Calculated properties

Crystal & Symmetry & Case & Functional & Remark & Result \\
\hline
non-crystalline In–Ga–Zn oxide with [In]:[Ga]:[Zn] = 2:1:2 & - & In atom (bonded to 6 O at 2.04 to 2.33 Å), melt-quench model no. 5, without defects & r2SCAN meta-GGA & such values missed their lab check, which had only other elements; a learned potential made the glass & C_Q (e²qQ/h) of ¹¹⁵In 170 MHz; EFG asymmetry parameter η 0.43 \\
surface step Si$_{3}$H$_{8}$* + F* → SiH$_{3}$SiH$_{2}$SiH$_{2}$* + HF* on the Si-terminated NbSi$_{2}$(10$\bar{1}$2) surface carrying 16.3 preadsorbed F per nm² & - & 1.53 nm² of surface per periodic cell & harmonic transition-state theory on r2SCAN+rVV10//rev-vdW-DF2 & the same calculation in rev-vdW-DF2 missed its lab check on clean surfaces' barriers; the surface itself rearranges; the layer rearranges into a lower form than its reference; it may split as it lands; the layer rearranges into a higher form than its reference, and a lower one may exist; the layer has a lower arrangement that the search missed; may include a further rebuilding of the surface & log10 of the forward rate constant in s⁻¹ at 200 °C, per site at unit coverages -7.0; log10 of the forward rate constant in s⁻¹ at 300 °C, per site at unit coverages -3.7; log10 of the forward rate constant in s⁻¹ at 400 °C, per site at unit coverages -1.4 \\
amorphous ternary oxide containing gallium and zinc in a mole ratio of 1 to 5 & - & Ga atom (bonded to 4 O; 2.72 Å from the defect) at an O vacancy (charge +2; the missing O was bonded to 1 Ga and 2 Zn; nearest metals Zn at 2.2 Å, Zn at 2.3 Å, Ga at 2.7 Å, Ga at 3.1 Å and Zn at 3.3 Å) & LAK on r2SCAN geometries & such values missed their lab check; a learned potential made the glass; includes a lasting rearrangement of the glass & C_Q (e²qQ/h) of ⁷¹Ga 17.9 MHz \\
Ge(111) surface covered with adsorbed hydrogen & - & reaction GaCH3(g) + H* → GaH(CH3)* (insertion in a surface bond) at a surface Ge atom, cell cross-section 1.25 nm² parallel to the surface & r2SCAN+rVV10 & - & TS distance between the Ga and Ge atoms that become bonded 3.45 Å; TS distance between the Ga and H atoms that become bonded 1.68 Å; transition-state interatomic distance of the Ge–H bond broken in the reaction 1.97 Å; lower bound on the imaginary frequency of the transition state 191 cm⁻¹ \\
SiH$_{3}$SiHSiH$_{3}$ on Si-terminated Mo$_{5}$Si$_{3}$(110) & - & - & rev-vdW-DF2 & - & net Bader charge of the adsorbate -0.51 e; Δφ on adsorption at 1.01 nm² per adsorbate -0.30 eV; highest adsorbate normal-mode frequency (harmonic approximation) 2152 cm⁻¹ \\
ruthenium metal & P6$_{3}$/mmc & H-O pair (interstitial H and interstitial O), 96-site supercell, H–O distance 4.14 Å, no shared host neighbors, H coordinated by 6 Ru and O by 4 Ru & RPBE on rescaled r2SCAN geometries & not checked against measurements & binding energy (positive for attraction) -0.002 eV \\
amorphous Ga-Zn oxide (Ga:Zn = 1:1) & - & Ga atom (with a share of the trapped electrons; neighbours O at 1.83, 1.87 and 1.92 Å; nearest metal Zn at 2.48 Å; 1.68 Å from the defect) at an O vacancy (charge 0; the missing O was bonded to 1 Ga and 2 Zn; nearest metals Zn at 1.4 Å, Ga at 1.7 Å, Zn at 1.9 Å, Ga at 3.1 Å and Ga at 3.4 Å) & r2SCAN meta-GGA & such values missed their lab check; a learned potential made the glass & C_Q (e²qQ/h) of ⁷¹Ga -14.0 MHz; EFG asymmetry parameter η 0.82 \\
interstitial H near the interface of amorphous Al2O3 on amorphous Si3N4 & - & 4.0 Å into the amorphous Si3N4 from interface 2, bonded to 1 N at charge +1, bonded to 1 N at charge -1, Fermi level at the VBM of amorphous Si3N4, against H2 molecules & HISS & one site in one model; the H stays a proton, with its electrons on the stack's own atoms; not checked against measurements & formation energy of the 0 charge state 2.19 eV; formation energy of the -1 charge state 3.20 eV \\
adsorbate-free hexagonal La$_{2}$O$_{3}$(0001) & - & F atom (in C4F3; bonded to C; F-C 1.33 Å) of reacted hexafluorobutadiene (split into 3 × F (on La) and C4F3 (on La and O)), surface coverage 0.83 nm⁻² & r2SCAN on r2SCAN+rVV10 geometries & other products may be lower & Bader atomic charge q(F) in the electronic ground state -0.65 e \\
4H-carborundum & - & substitutional N on the C site adjacent to a C-on-Si antisite defect ($\mathrm{N_{C}}$–$\mathrm{C_{Si}}$), 4H polytype, charge 0, spin 1/2, on the hexagonal site of C and the quasi-cubic site of Si, about Cs symmetry, nucleus: C with 3 C at 1.57 Å, part of the defect and with the most spin & DD-PBE0 on HSE06 geometries & - & ¹³C isotropic hyperfine parameter a$_{iso}$ 94.1 MHz; b(¹³C) (where A∥ = a + 2b) 59.7 MHz; Voronoi spin population of the atom 0.556 electrons \\
non-crystalline In–Ga–Zn oxide with [In]:[Ga]:[Zn] = 10:1:1 & - & O atom (bonded to 4 In; 3.37 Å from the defect) at an O vacancy (charge 0; the missing O was bonded to 4 In; nearest metals In at 1.4 Å, In at 2.1 Å, In at 2.2 Å, In at 2.5 Å and In at 3.8 Å) & HSE06 on r2SCAN geometries & such values missed their lab check; a learned potential made the glass; it may ionize in a larger cell & ¹⁷O C_Q 2.23 MHz \\
gaseous InMe2(OSiMe3) & - & name: dimethyl(trimethylsiloxo)indium & binary-encounter-Bethe (BEB) theory on G0W0 levels//ωB97X-D3(BJ) & not checked against measurements & electron-impact ionisation rate coefficient for Maxwellian electrons at kT = 2 eV 5.9e-16 m³/s; electron-impact ionisation rate coefficient for Maxwellian electrons at kT = 3 eV 5e-15 m³/s; electron-impact ionisation rate coefficient for Maxwellian electrons at kT = 5 eV 3.4e-14 m³/s; electron-impact ionisation rate coefficient for Maxwellian electrons at kT = 10 eV 1.8e-13 m³/s \\
amorphous In-Ga-Zn oxide (In:Ga:Zn = 1:3:6) & - & Ga atom (bonded to 4 O; 3.03 Å from the defect) at interstitial H (charge -1; as a hydroxyl; nearest metals Ga at 2.5 Å, Zn at 2.5 Å, In at 3.0 Å, In at 3.0 Å and Ga at 3.0 Å) & r2SCAN meta-GGA & such values missed their lab check; a learned potential made the glass; it may ionize in a larger cell; metals trap two of the electrons, and in HSE06 such forms are almost never as stable as charge +1 & C_Q (e²qQ/h) of ⁷¹Ga 17.3 MHz; EFG asymmetry parameter η 0.71 \\
HCHO* dissociation to CH$_{2}$* and O* on the Ir(111) surface with 1.9 preadsorbed EtCp ligands per nm² & - & 1.61 nm² of surface per periodic cell & rev-vdW-DF2 & this method missed its lab check on clean surfaces' barriers & E$_{a}$ from the adsorbed reactant 0.98 eV \\
bare Co(0001) substrate & - & ordered monolayer of the phosphonic acid C12H24F3O3P (R-PO(OH)2 → RPO3H* + ½ H2, R = 12,12,12-trifluorododecyl) & BEEF-vdW on rev-vdW-DF2 geometries & not checked against measurements; a small difference, which magnifies errors & differential reaction energy per molecule from 3.17 to 3.81 molecules/nm² (negative = favorable) -1.6 eV; differential reaction energy per molecule from 3.81 to 4.76 molecules/nm² (negative = favorable) -2.2 eV \\
Si adatom on Rh(100) & - & - & rev-vdW-DF2 & this method missed its lab check & formation energy referenced to gas-phase SiH$_{4}$ and H$_{2}$ -2.27 eV \\
alpha-beryllia & - & substitutional F on the O site adjacent to substitutional B on the Be site ($\mathrm{F_{O}}$–$\mathrm{B_{Be}}$), charge state 0 & r2SCAN meta-GGA & - & Bader charge of one O atom 1.5 Å from the defect center -1.67 e; Bader charge of one O atom 1.8 Å from the defect center -1.69 e; Bader charge of one O atom 1.9 Å from the defect center -1.69 e; Bader charge of one Be atom 2.3 Å from the defect center 1.73 e; 2-atom average of the Be net atomic charge (Bader) at 2.4 Å from the defect center 1.73 e; 4-atom average of the Be net atomic charge (Bader) at 3.1 Å from the defect center 1.71 e \\
tungsten(IV) selenide & - & recoiling W atom, 2H polytype, bonded to 6 Se, 150-atom cell at 0 K, r2SCAN+rVV10 lattice, recoil about 3° off [$\bar{1}$010] and 38° from a bonded neighbour, impact parameter 1.6 Å to the W atom 2.9 Å ahead, single trajectory at 42.8 eV recoil energy & HSE06 on r2SCAN geometries & not checked against measurements & E$_{stored}$ (relaxed defect configuration) 9.88 eV \\
gallium(III) phosphide & - & substitutional Si on the Ga site adjacent to substitutional Mg on the Ga site ($\mathrm{Si_{Ga}}$–$\mathrm{Mg_{Ga}}$), energetically preferred configuration in each charge state & HSE06 hybrid DFT & not checked against measurements & formation energy relative to the unstrained crystal at -1.5% hydrostatic volume strain, defect charge 0 21 meV; formation energy relative to the unstrained crystal at +1.5% hydrostatic volume strain, defect charge 0 -22 meV; E$_{f}$(ε) − E$_{f}$(0) for charge state q = 0, biaxial strain ε = -2% in the (001) plane, most favorable orientation 14 meV; E$_{f}$(ε) − E$_{f}$(0) for charge state q = 0, biaxial strain ε = +2% in the (001) plane, most favorable orientation -59 meV; E$_{form}$(ε = -1%) − E$_{form}$(ε = 0), uniaxial σ ∥ [110], q = 0, lowest-energy orientation 3 meV; E$_{form}$(ε = +1%) − E$_{form}$(ε = 0), uniaxial σ ∥ [110], q = 0, lowest-energy orientation -16 meV \\
monoclinic zirconium oxide & - & substitutional N on the O site ($\mathrm{N_{O}}$), at the O site with 3 Zr neighbors (average distance 2.09 Å), spin moment 1 μB in the +2 charge state and 0 μB in the +1 charge state, with the +2 charge state in a metastable structure & HISS & one charge is never the lowest (negative U); this method missed its lab check & (2+/1+) thermodynamic transition level above the valence band edge 2.25 eV; (2+/1+) thermodynamic transition level below the conduction band edge 3.89 eV \\
Si(100)-(2×1), with one Cl on each dimer atom & - & recoil ejection of SiCl from the surface, kick 50° from the outward normal at a random open azimuth to the group SiCl as a whole, which has 3 Si-Si bonds to the surface and whose Si lies 1.94 Å below the highest atom, 1.18 nm² cell at 0 K & r2SCAN+rVV10 on r2SCAN geometries & the same calculation in r2SCAN missed its lab check on differences between elements' cohesive energies & frozen-fragment dissociation energy for loss of neutral SiCl 6.50 eV \\
reaction Mo(N(CH3)2)4(NH3)* → Mo(N(CH3)2)3(NH3)* + N(CH3)2* on Mo/N-terminated β-Mo2N(001) & - & - & RPBE//rev-vdW-DF2 & this method puts whole depositions too far uphill & reaction energy for separately adsorbed reactants and products -1.36 eV \\
otherwise clean (10$\bar{1}$0)-oriented InN surface & - & reaction CH3* + H* → CH4(g) (recombinative desorption) at two top atoms that face each other across a trough (In-CH3 and N-H), cell cross-section 1.61 nm² parallel to the surface & r2SCAN+rVV10 & - & QTAIM (Bader) charge of the reacting In atom at the transition state 1.53 e; QTAIM (Bader) charge of the reacting N atom at the transition state -1.45 e; QTAIM (Bader) charge of the reacting H atom at the transition state 0.37 e; QTAIM (Bader) charge of the reacting C atom at the transition state -0.42 e \\
short-circuited metal-ferroelectric-metal capacitor with (001)-oriented Pca21 Hf$_{0.5}$Zr$_{0.5}$O$_{2}$ and RuAl(110) electrodes & - & 8 cation planes thick, ordered alloy, CsCl-type RuAl strained to fit the film, abrupt single-domain model, polarization counted from cubic fluorite, with 1/2 O removed and 1/2 N added for each outermost cation at its top interface, polarized away from the top interface, planes counted from the interface that the polarization points away from & r2SCAN+rVV10 & not checked against measurements & local cation–anion polar displacement normal to the interface at cation plane 2 0.28 Å; local cation–anion polar displacement normal to the interface at cation plane 3 0.29 Å; local cation–anion polar displacement normal to the interface at cation plane 4 0.29 Å; local cation–anion polar displacement normal to the interface at cation plane 5 0.29 Å; local cation–anion polar displacement normal to the interface at cation plane 6 0.29 Å; local cation–anion polar displacement normal to the interface at cation plane 7 0.30 Å \\